GaAs (gallium arsenide), substitutional Se impurity at the As site adjacent to a substitutional Se impurity at the As site (SeAs–SeAs) by DFT-r2SCAN → lowest energy found relative to the nearest-neighbour configuration for defects 5.67 Å apart in charge state +2 -0.08 eV
4H-silicon carbide [#186], C antisite on the Si site adjacent to a substitutional F impurity at the C site (CSi–FC) by DFT-r2SCAN → lowest energy found relative to the nearest-neighbour configuration for defects 3.61 Å apart in charge state +3 1.82 eV
monoclinic zirconia, substitutional Ga impurity at the Zr site adjacent to a substitutional Ti impurity at the Zr site (GaZr–TiZr) by DFT-r2SCAN → lowest energy found relative to the nearest-neighbour configuration for defects 4.56 Å apart in charge state -1 0.10 eV
ZnO (zinc oxide), substitutional Cl impurity at the O site adjacent to a substitutional Sn impurity at the Zn site (ClO–SnZn) by DFT-r2SCAN → lowest energy found relative to the nearest-neighbour configuration for defects 3.23 Å apart in charge state +3 -0.39 eV, lowest energy found relative to the nearest-neighbour configuration for defects 3.79 Å apart in charge state +3 -0.50 eV, lowest energy found relative to the nearest-neighbour configuration for defects 4.57 Å apart in charge state +3 -0.55 eV
monoclinic hafnium oxide [#14], substitutional C impurity at the O site adjacent to a substitutional Sn impurity at the Hf site (CO–SnHf) by DFT-r2SCAN → lowest energy found relative to the nearest-neighbour configuration for defects 3.84 Å apart in charge state -2 0.86 eV, lowest energy found relative to the nearest-neighbour configuration for defects 4.02 Å apart in charge state -2 0.91 eV, lowest energy found relative to the nearest-neighbour configuration for defects 4.24 Å apart in charge state -2 0.79 eV, lowest energy found relative to the nearest-neighbour configuration for defects 4.36 Å apart in charge state -2 0.83 eV, lowest energy found relative to the nearest-neighbour configuration for defects 4.45 Å apart in charge state -2 0.87 eV, lowest energy found relative to the nearest-neighbour configuration for defects 4.49 Å apart in charge state -2 0.86 eV